DFT results

When CH$_{2}$OH* on Ru(0001) is calculated with r²SCAN+rVV10//rev-vdW-DF2 (remark: the same calculation in rev-vdW-DF2 missed its lab check), the energy of formation from CH$_{4}$(g), H$_{2}$O(g) and H$_{2}$(g) is 0.74 eV. When H interstitial near the Si(111) interface with Si$_{3}$N$_{4}$ (3.3 Å into the amorphous Si3N4 from interface 1, bonded to 1 N at charge +1, bonded to 1 Si at charge -1, Fermi level at the VBM of Si, against H2 molecules) is calculated with HSE06 (remark: one site in one model; not checked against measurements), the ΔH$_{f}$ (q = +1) is -0.34 eV and the ΔH$_{f}$ (q = -1) is 2.15 eV. We ran HISS on substitutional N at the O site in a-InGaZnO with In:Ga:Zn = 2:2:1 (at an O site originally bonded to Zn at 1.91 Å, In at 2.14 Å, In at 2.18 Å, In at 2.25 Å, Fermi level at the conduction band minimum, against ½N2 and ½O2) (remark: a learned potential made the glass; not checked against measurements, and a related check on crystals missed; a single hole may be bound too weakly; one site in one model) and found that its charged-state formation energy (q = 0) is 5.11 eV. We ran r²SCAN+rVV10//rev-vdW-DF2 on NbCp2 adsorbed on Si-terminated NbSi2(10-12) (remark: the same calculation in rev-vdW-DF2 missed its lab check) and found that its formation energy, ΔE$_{form}$, using solid Nb, CH$_{4}$ gas and H$_{2}$ gas as references is 10.56 eV. When Rh(CH3NC(CH2)NCH3)(CO)2 adsorbed on Si-terminated MnP-type RhSi(011) (axes b < a < c) is calculated with RPBE//rev-vdW-DF2 (remark: the same calculation in rev-vdW-DF2 missed its lab check), the formation energy relative to Rh(s), CH$_{4}$(g), NH$_{3}$(g), H$_{2}$O(g) and H$_{2}$(g) is 8.78 eV. We ran RPBE//rev-vdW-DF2 on BF$_{2}$* on Pt(111) (remark: the same calculation in rev-vdW-DF2 missed its lab check) and found that its energy of formation from HF(g), BH$_{3}$(g) and H$_{2}$(g) is -3.21 eV. We ran r²SCAN+rVV10//rev-vdW-DF2 on PH$_{2}$ adsorbed on Si-terminated IrSi(011) (axes b < a < c) (remark: the same calculation in rev-vdW-DF2 missed its lab check) and found that its ΔE$_{f}$ [PH$_{3}$(g)/H$_{2}$(g) reference] is -1.68 eV. When SiClCH3 adsorbed on Mo(110) is calculated with optB88-vdW//rev-vdW-DF2 (remark: the same calculation in rev-vdW-DF2 missed its lab check; some starts fell apart, so it may be short-lived), the formation energy w.r.t. CH$_{4}$(g) + SiH$_{4}$(g) + HCl(g) + H$_{2}$(g) is -1.78 eV. When Ti(CH3CH(CH2)CH3)CpCl2 adsorbed on Al-terminated γ-TiAl(110) is calculated with RPBE//rev-vdW-DF2 (remark: the same calculation in rev-vdW-DF2 missed its lab check), the formation energy relative to Ti(s), CH$_{4}$(g), HCl(g) and H$_{2}$(g) is 7.01 eV. We ran r2SCAN on interstitial hydrogen close to the interface between Al$_{2}$O$_{3}$ and GaN(0001) (3.7 Å into the amorphous Al2O3 from interface 1, the Ga face, (0001), of GaN against Al2O3, bonded to 1 O at charge +1, bonded to 2 Al at charge -1, Fermi level at the VBM of GaN, against H2 molecules) (remark: one site in one model; not checked against measurements) and found that its ΔH$_{f}$ (q = 0) is 2.29 eV and its ΔH$_{f}$ (q = -1) is 2.83 eV. When TaCpN adsorbed on N-terminated ε-TaN(10-11) is calculated with optB88-vdW//rev-vdW-DF2 (remark: the same calculation in rev-vdW-DF2 missed its lab check), the formation energy relative to Ta(s), CH$_{4}$(g), NH$_{3}$(g) and H$_{2}$(g) is 2.38 eV. We ran r2SCAN on an N vacancy close to the Si$_{3}$N$_{4}$/Al$_{0.25}$Ga$_{0.75}$N interface for the two polar orientations of Al$_{0.25}$Ga$_{0.75}$N (3.3 Å into the Al0.25Ga0.75N from interface 2, the N face, (000-1), of Al0.25Ga0.75N against Si3N4, at a site bonded to 1 Al + 3 Ga, Fermi level at the VBM of Al0.25Ga0.75N, against N2 molecules) (remark: one site in one model; not converged with the cell's size; not checked against measurements) and found that its ΔH$_{f}$ (q = +3) is 1.03 eV. We ran optB88-vdW//rev-vdW-DF2 on adsorbed SiCH3 on Cu(111) (remark: the same calculation in rev-vdW-DF2 missed its lab check) and found that its energy of formation from CH$_{4}$(g), SiH$_{4}$(g) and H$_{2}$(g) is 0.13 eV. When CH$_{3}$C(C)NCCH adsorbed on CoSi(100) exposing both Co and Si atoms is calculated with rev-vdW-DF2 (remark: this method missed its lab check), the energy of formation from CH$_{4}$(g), NH$_{3}$(g) and H$_{2}$(g) is 6.65 eV. When the F_O defect in a-Ga-Zn-O (Ga/Zn = 5/1) (at an O site originally bonded to Ga at 1.83 Å, Ga at 1.84 Å, Ga at 1.92 Å, Fermi level at the conduction band minimum, against ½F2 and ½O2) is calculated with HISS (remark: a learned potential made the glass; not checked against measurements; one site in one model; the ion has left its site, so it's more like an interstitial near a neutral vacancy), the charged-state formation energy (q = -1) is 0.24 eV. When H* on F-precovered, Si-terminated tetragonal MoSi$_{2}$(112) (16.9 F/nm²) (1.24 nm² cell) is calculated with rev-vdW-DF2 (remark: this method missed its lab check on clean surfaces; the surface itself rearranges; may include a further rebuilding of the surface), the E$_{f}$ [reference species: H$_{2}$(g)] is -0.02 eV and the E$_{ads}$ − E$_{ads}$(clean surface), positive if weaker is 0.50 eV. When substitutional Cl at the O site in low-density amorphous InGaZnO$_{4}$ (ρ = 5.24 g/cm³) (at an O site originally bonded to Ga at 1.82 Å, Ga at 1.89 Å, Zn at 2.03 Å, Fermi level at the conduction band minimum, against ½Cl2 and ½O2) is calculated with DD-PBE0 (remark: a learned potential made the glass; not checked against measurements; one site in one model), the charged-state formation energy (q = +1) is 1.76 eV and the charged-state formation energy (q = -1) is 1.37 eV. When CHCHCCH* on Ir(211) is calculated with RPBE//rev-vdW-DF2 (remark: the same calculation in rev-vdW-DF2 missed its lab check), the ΔE$_{f}$ [CH$_{4}$(g)/H$_{2}$(g) reference] is 4.87 eV. When an interstitial N2 molecule in amorphous In-Ga-Zn oxide (In:Ga:Zn = 1:1:2) (mean over sites beside voids, Fermi level at the conduction band minimum, against N2 gas) is calculated with HSE06 (remark: a learned potential made the glass; not checked against measurements; without dispersion), the charged-state formation energy (q = 0) is 1.13 eV. We ran HSE06 on O vacancy in the vicinity of the a-InGaZnO$_{4}$/a-SiO$_{2}$ interface (model no. 2) (2.9 Å into the amorphous SiO2 from interface 1, at a site bonded to 2 Si, Fermi level at the VBM of amorphous InGaZnO4, against O2 molecules) (remark: one site in one model; the defect moves or rebonds away from this site; not converged with the cell's size; not checked against measurements) and found that its ΔH$_{f}$ (q = +1) is 1.20 eV. We ran optB88-vdW//rev-vdW-DF2 on CCN adsorbed on Si-terminated tetragonal WSi2(112) (remark: the same calculation in rev-vdW-DF2 missed its lab check) and found that its energy of formation from CH$_{4}$(g), NH$_{3}$(g) and H$_{2}$(g) is 3.48 eV. When a neutral Si vacancy in NiSi [Pnma] (rich limits set by the pure elements or spontaneous vacancies, ignoring other compounds) is calculated with optB86b-vdW on r²SCAN geometries (remark: not checked against measurements), the Ni-rich formation energy is 0.76 eV and the Si-rich formation energy is 1.74 eV. When atomic H adsorbed on Ru/Si-terminated CsCl-type RuSi(110) is calculated with rev-vdW-DF2 (remark: this method missed its lab check), the E$_{f}$ [reference species: H$_{2}$(g)] is -0.22 eV. When atomic O adsorbed on Rh(111) precovered with 9.9 O per nm² (1.01 nm² cell) is calculated with r²SCAN+rVV10//rev-vdW-DF2 (remark: the same calculation in rev-vdW-DF2 missed its lab check on clean surfaces; the slab's lower magnetic state isn't used), the ΔE$_{f}$ [H$_{2}$O(g)/H$_{2}$(g) reference] is 1.50 eV and the E$_{ads}$ − E$_{ads}$(clean surface), positive if weaker is 1.34 eV.